{"formula": "In3Al3PSb5", "sg": "P3m1", "xc": "MS-PBEl", "volume [Å3/atom]": 31}